{"formula": "pseudomorphic Al overlayer on Rh(100)", "xc": "r2SCAN+rVV10", "remark": "this method missed its lab check on wetting", "energy cost per film atom of growing monolayer 1 from strain-free bulk metal (negative when wetting is favoured) [eV]": -1.46, "ΔEf (ML 2) per atom vs. unstrained bulk metal [eV]": -0.15, "ΔEf (ML 3) per atom vs. unstrained bulk metal [eV]": 0.01, "first-monolayer wetting energy per unit area relative to the bulk metal (negative = wetting) [J/m2]": -3.26, "Eb(1 ML) = (E_slab + N E_atom − EML/slab)/N [eV]": 5.20, "overlayer-to-subsurface energy difference per atom, E_sub − E_surf, for the first ML capped by one substrate layer [eV]": -0.46}
{"formula": "pseudomorphic Re overlayer on Cu(110)", "xc": "r2SCAN+rVV10", "remark": "this method missed its lab check on wetting", "energy cost per film atom of growing monolayer 1 from strain-free bulk metal (negative when wetting is favoured) [eV]": 2.16, "ΔEf (ML 2) per atom vs. unstrained bulk metal [eV]": -0.14, "ΔEf (ML 3) per atom vs. unstrained bulk metal [eV]": 0.88, "first-monolayer wetting energy per unit area relative to the bulk metal (negative = wetting) [J/m2]": 3.85, "Eb(1 ML) = (E_slab + N E_atom − EML/slab)/N [eV]": 5.80, "overlayer-to-subsurface energy difference per atom, E_sub − E_surf, for the first ML capped by one substrate layer [eV]": -0.90}
{"formula": "pseudomorphic Zn overlayer on Au(111)", "xc": "PBEsol", "remark": "the same calculation in r2SCAN+rVV10 missed its lab check on wetting", "energy cost per film atom of growing monolayer 1 from strain-free bulk metal (negative when wetting is favoured) [eV]": -0.08, "ΔEf (ML 2) per atom vs. unstrained bulk metal [eV]": -0.03, "ΔEf (ML 3) per atom vs. unstrained bulk metal [eV]": -0.02, "first-monolayer wetting energy per unit area relative to the bulk metal (negative = wetting) [J/m2]": -0.18, "Eb(1 ML) = (E_slab + N E_atom − EML/slab)/N [eV]": 1.66, "overlayer-to-subsurface energy difference per atom, E_sub − E_surf, for the first ML capped by one substrate layer [eV]": -0.30}
{"formula": "pseudomorphic Os on clean TiC(100)", "xc": "rev-vdW-DF2", "remark": "the same calculation in r2SCAN+rVV10 missed its lab check on wetting", "energy cost per film atom of growing monolayer 1 from strain-free bulk metal (negative when wetting is favoured) [eV]": 1.69, "ΔEf (ML 2) per atom vs. unstrained bulk metal [eV]": -0.15, "ΔEf (ML 3) per atom vs. unstrained bulk metal [eV]": 1.02, "first-monolayer wetting energy per unit area relative to the bulk metal (negative = wetting) [J/m2]": 2.90, "Eb(1 ML) = (E_slab + N E_atom − EML/slab)/N [eV]": 7.02}
{"formula": "pseudomorphic Rh overlayer on Pd(111)", "xc": "RPBE", "remark": "the same calculation in r2SCAN+rVV10 missed its lab check on wetting; the slab's magnetism may be an artefact", "energy cost per film atom of growing monolayer 1 from strain-free bulk metal (negative when wetting is favoured) [eV]": 0.46, "ΔEf (ML 2) per atom vs. unstrained bulk metal [eV]": 0.04, "ΔEf (ML 3) per atom vs. unstrained bulk metal [eV]": -0.02, "first-monolayer wetting energy per unit area relative to the bulk metal (negative = wetting) [J/m2]": 1.07, "Eb(1 ML) = (E_slab + N E_atom − EML/slab)/N [eV]": 4.53, "overlayer-to-subsurface energy difference per atom, E_sub − E_surf, for the first ML capped by one substrate layer [eV]": -0.27}
{"formula": "pseudomorphic Ti overlayer on W(100)", "xc": "RPBE", "remark": "the same calculation in r2SCAN+rVV10 missed its lab check on wetting", "energy cost per film atom of growing monolayer 1 from strain-free bulk metal (negative when wetting is favoured) [eV]": -1.51, "ΔEf (ML 2) per atom vs. unstrained bulk metal [eV]": 0.03, "ΔEf (ML 3) per atom vs. unstrained bulk metal [eV]": 0.13, "first-monolayer wetting energy per unit area relative to the bulk metal (negative = wetting) [J/m2]": -2.37, "Eb(1 ML) = (E_slab + N E_atom − EML/slab)/N [eV]": 6.33, "overlayer-to-subsurface energy difference per atom, E_sub − E_surf, for the first ML capped by one substrate layer [eV]": 1.47}
{"formula": "pseudomorphic Ru on a MoS2 monolayer", "xc": "rev-vdW-DF2", "remark": "the same calculation in r2SCAN+rVV10 missed its lab check on wetting", "energy cost per film atom of growing monolayer 1 from strain-free bulk metal (negative when wetting is favoured) [eV]": 2.53, "ΔEf (ML 2) per atom vs. unstrained bulk metal [eV]": 0.99, "ΔEf (ML 3) per atom vs. unstrained bulk metal [eV]": 0.84, "first-monolayer wetting energy per unit area relative to the bulk metal (negative = wetting) [J/m2]": 4.66, "Eb(1 ML) = (E_slab + N E_atom − EML/slab)/N [eV]": 4.63}
{"formula": "pseudomorphic Pd on clean TiN(100)", "xc": "rev-vdW-DF2", "remark": "the same calculation in r2SCAN+rVV10 missed its lab check on wetting", "energy cost per film atom of growing monolayer 1 from strain-free bulk metal (negative when wetting is favoured) [eV]": 0.65, "ΔEf (ML 2) per atom vs. unstrained bulk metal [eV]": -0.12, "ΔEf (ML 3) per atom vs. unstrained bulk metal [eV]": 0.13, "first-monolayer wetting energy per unit area relative to the bulk metal (negative = wetting) [J/m2]": 1.17, "Eb(1 ML) = (E_slab + N E_atom − EML/slab)/N [eV]": 3.37}